Calculated properties

According to PET-MAD-S 1.6 (machine-learned potential), TaNbP2 (Imm2) has a bulk modulus of 174 GPa.

According to MACE-MPA-0 (machine-learned potential), Hf3MoN2 (Imm2) has a bulk modulus of 187 GPa.

As measured, InN (Fm-3m) has a bulk modulus of 163 GPa (rock-salt, high-pressure phase, zero-pressure value, energy-dispersive XRD). At the optB88-vdW level, B1 InN shows a bulk modulus of 161 GPa.

At the PET-OMat-S (machine-learned potential) level, TiTa2NbO8 (Imm2) shows a bulk modulus of 220 GPa.

At the MACE-MPA-0 (machine-learned potential) level, AlBP2 (P-4m2) shows a bulk modulus of 80 GPa.

At the MACE-MPA-0+D3(BJ) (machine-learned potential) level, AlInN2 (P3m1) shows a bulk modulus of 161 GPa.

According to GGA-PBE, Pb2SnS3 (P-3m1) has a bulk modulus of 53 GPa.

According to GGA-PBE, Li3SrInTe4 (P-43m) has a bulk modulus of 27 GPa.

According to GGA-PBEsol, ScGa2AlO6 (R3) has a bulk modulus of 208 GPa.

According to GGA-PBE, Hf2TiC3 (P-3m1) has a bulk modulus of 240 GPa.

At the SevenNet-0 (machine-learned potential) level, MgZnSe2 (P4/mmm) shows a bulk modulus of 67 GPa.

At the PET-OMat-S (machine-learned potential) level, Al2PBi (P3m1) shows a bulk modulus of 52 GPa.

Experiment gives NaBr (NaCl structure, Fm-3m) a bulk modulus of 19.9 GPa (298 K, adiabatic). According to PET-MAD-S 1.6 (machine-learned potential), NaBr (P63/mmc) (P-62m before relaxation) has a bulk modulus of 21 GPa.

According to vdW-DF2, MgZn3Se4 (Cm) has a bulk modulus of 48 GPa.

At the GGA-PBE level, Ca2AlTaO6 (P4/mmm) shows a bulk modulus of 176 GPa.

According to MACE-MPA-0 (machine-learned potential), Ce2RuAlO6 (P4/mmm) has a bulk modulus of 197 GPa.

At the PET-OMat-S (machine-learned potential) level, InGa2N2Sb (Imm2) shows a bulk modulus of 78 GPa.

At the GGA-PBEsol level, LuIn3 (Pm-3m) (in the LaIn3 lattice) shows a bulk modulus of 33 GPa.

According to PET-OMat-S (machine-learned potential), Mn3Co2RuGe6 (Cmmm) has a bulk modulus of 144 GPa.

At the GFN1-xTB (tight binding) level, GaAl5P5N (Cm) shows a bulk modulus of 71 GPa.

At the MACE-MPA-0 (machine-learned potential) level, KLaRu2Se6 (P4/mmm) shows a bulk modulus of 66 GPa.

At the PET-MAD-S 1.6 (machine-learned potential) level, NaYF4 (R-3m) shows a bulk modulus of 58 GPa.

According to PET-OMat-S (machine-learned potential), RhPt2Ni (P3m1) has a bulk modulus of 222 GPa.

Experiment gives BP (F-43m) a bulk modulus of 173 GPa. According to GFN1-xTB (tight binding), BP (R-3m) has a bulk modulus of 163 GPa.

In experiments on Pd (Fm-3m), the bulk modulus is 193 GPa (compressibility). According to LAK, Pd has a bulk modulus of 131 GPa.

At the PET-OMat-S (machine-learned potential) level, CuAuZn2Ge2 (R3m) shows a bulk modulus of 85 GPa.

According to EAM (force field), Fe5Pt2Ni4Ag (Pmm2) has a bulk modulus of 137 GPa.

At the r²SCAN level, InAl2As3 (P3m1) shows a bulk modulus of 69 GPa.

According to GGA-PBEsol, CSi7 (P-43m) has a bulk modulus of 110 GPa.

At the MACE-MPA-0 (machine-learned potential) level, MgCdZn2O4 (Pm) shows a bulk modulus of 107 GPa.

According to PET-OMAD-S (machine-learned potential), ScInAlN3 (C2/m) has a bulk modulus of 197 GPa.

According to GGA-PBEsol, B4N3P (P3m1) has a bulk modulus of 260 GPa.